Calculated properties

Compound, Symmetry, System, Theory, Remark, Result
monoclinic HfO2, -, "oxygen vacancy neighboring interstitial hydrogen, O site with Hf coordination number 3 and average bond distance 2.08 Å, supercell moment 1 μB for charge 0, 0 μB for charge -1, metastable atomic arrangement for charge -1", DD-r2SCAN, one charge is never the lowest (negative U); one vibration describes it poorly; the host also self-traps holes; such values missed their lab check, emission width at 0 K (hole capture at charge -1) 0.46 eV
zinc-blende Si0.5Ge0.5, -, "iridium on the silicon site, alloy with ordered site occupancy, spin-only moment 0 μ_B at charge state +1, 1 μ_B at charge state 0", DFT (r2SCAN), such values missed their lab check, emission width at 0 K (electron capture at charge +1) 0.02 eV; emission width at 0 K (hole capture at charge 0) 0.08 eV
cubic diamond (C), -, "substitutional tin neighboring a monovacancy, total spin moment of 1 μB in the -1 charge state and 0 μB in the -2 charge state", DD-r2SCAN, such values missed their lab check, emission width at 0 K (electron capture at charge -1) 0.15 eV; emission width at 0 K (hole capture at charge -2) 0.15 eV
rutile SnO2, -, "palladium on the tin site, total spin moment of 1 μB in the +1 charge state and 0 μB in the 0 charge state", HISS, such values missed their lab check, emission width at 0 K (electron capture at charge +1) 0.51 eV
ordered Hf0.5Zr0.5O2, Pc, "silicon on the hafnium site neighboring an oxygen vacancy, O site, 2 Hf + 2 Zr neighbours at a mean 2.19 Å, net moment 1 μB at charge +1 and 0 μB at charge 0, metastable form at charge 0", HISS, one charge is never the lowest (negative U); such values missed their lab check, emission width at 0 K (electron capture at charge +1) 0.48 eV
hexagonal La2O3, P-3m1, "vanadium (V, which isn't a vacancy) on La's site, net spin 0 μB at charge +2 and 1 μB at charge +1", DD-r2SCAN, such values missed their lab check, emission width at 0 K (electron capture at charge +2) 0.55 eV
wurtzite AlN, P63mc, "Pt on Al's site, net spin 1 μB at charge +2 and 2 μB at charge +1", DFT (r2SCAN), such values missed their lab check, emission width at 0 K (electron capture at charge +2) 0.48 eV
3C-SiC, -, "copper on the silicon site, total spin moment of 2 μB in the +1 charge state and 3 μB in the 0 charge state", HISS, the spin is unsure; such values missed their lab check, emission width at 0 K (electron capture at charge +1) 0.32 eV
O1 Zn1, -, "ruthenium on the zinc site, total magnetic moment 0 μB for q = +2 and 1 μB for q = +1, metastable configuration at q = +1", HISS, a lower electronic state was found; such values missed their lab check, emission width at 0 K (hole capture at charge +1) 0.53 eV
Ga1 In1 O4 Zn1, P2/m, "tungsten on the indium site neighboring a native oxygen interstitial, ordered cation arrangement, at the In site with 6 O nearest neighbours, mean distance 2.19 Å, net magnetization 1 μB in charge state +2 and 0 μB in charge state +1, metastable structure in charge state +1", DD-r2SCAN, one charge is never the lowest (negative U); such values missed their lab check, emission width at 0 K (electron capture at charge +2) 0.46 eV
beta-Si3N4, P63/m, "C on Si's site next to Ti on Si's site, net spin 1 μB at charge -1 and 0 μB at charge -2, in a metastable form at charge -1", DD-r2SCAN, the spin is unsure; a lower electronic state was found; such values missed their lab check, emission width at 0 K (electron capture at charge -1) 0.61 eV; emission width at 0 K (hole capture at charge -2) 0.73 eV
diamond cubic Si, Fd-3m, "Cd on Si's site, net spin 3 μB at charge +1 and 2 μB at charge 0", hybrid DFT (HSE06), the spin is unsure; such values missed their lab check, emission width at 0 K (electron capture at charge +1) 0.11 eV
monoclinic ZrO2, -, "nickel on the zirconium site, total spin moment of 1 μB in the -1 charge state and 2 μB in the -2 charge state", DFT (r2SCAN), such values missed their lab check, emission width at 0 K (electron capture at charge -1) 0.58 eV
α-Al2O3, -, "germanium on the aluminum site neighboring an oxygen vacancy, total spin moment of 1 μB in the +2 charge state and 0 μB in the +1 charge state", DD-r2SCAN, one charge is never the lowest (negative U); such values missed their lab check, emission width at 0 K (electron capture at charge +2) 0.66 eV; emission width at 0 K (hole capture at charge +1) 0.68 eV
rhombohedral LaAlO3, R-3c, "Fe on Al's site, net spin 5 μB at charge 0 and 4 μB at charge -1", hybrid DFT (HSE06), such values missed their lab check, emission width at 0 K (electron capture at charge 0) 0.52 eV; emission width at 0 K (hole capture at charge -1) 0.53 eV
cubic Sc2O3, Ia-3, "nitrogen on the oxygen site, total magnetic moment 1 μB for q = +4 and 2 μB for q = +3, metastable configuration at q = +4", hybrid DFT (HSE06), may be a broken-symmetry spin state; one charge is never the lowest (negative U); an unsure charge correction; one charge would lose its carrier to a band; such values missed their lab check, emission width at 0 K (electron capture at charge +4) 0.67 eV